{"formula": "α-cristobalite SiO2(101) with 4.9 single silanols per nm²", "case": "reaction O-Hf(NEt2)3* + H2S → O-Hf(NEt2)2(SH)* + HNEt2 (co-reactant's ligand exchange; following O-H* + Hf(NEt2)4 → O-Hf(NEt2)3* + HNEt2; the grafted Hf is bonded to one O and one OH of the surface), 1.63 nm² cell", "xc": "r²SCAN+rVV10", "Hf-S internuclear distance across the new bond in the optimized product structure [Å]": 2.46}